Computed values

Compound  Symmetry  System  Functional  Result
CaGa2GeN4  I-42m  (102) surface  r2SCAN  surface energy 1.49 J/m²
Cu2MgSiSeS3  Cm  -  HSEsol  net magnetic moment 0.00 μB per atom
RbNa2FeO3  Pnma  -  r2SCAN+U  bulk modulus 59 GPa
Zn2SiTe4  I-4  (001) slab  r2SCAN+rVV10  surface energy 0.52 J/m²
Hf6TcFe5  Immm  -  r2SCAN  net magnetic moment 0.00 μB per atom
lithium vanadium oxide (Li2V6O13)  C2/m  -  r2SCAN  density 3.80 g/cm³; energy above competing phases 51 meV/atom; cohesive energy 5.82 eV/atom; states at Fermi level 0.32 per eV per atom
K2BH4  P21/m  -  r2SCAN  net magnetic moment 0.00 μB per atom
lanthanum platinum silicide (LaPtSi)  I41md  -  r2SCAN  shear modulus 39 GPa; Young's modulus 106 GPa
Na2BSO4F3  P-1  -  r2SCAN  net magnetic moment 0.00 μB per atom
Fe7O8  P-1  -  r2SCAN+U  bulk modulus 156 GPa
thorium tin nitride (Th2SnN2)  I4/mmm  -  r2SCAN  volume 23.5 Å³ per atom
CsCl-type HfCo  -  -  r2SCAN  density 12.39 g/cm³; energy above competing phases -169 meV/atom; cohesive energy 5.96 eV/atom; states at Fermi level 0.38 per eV per atom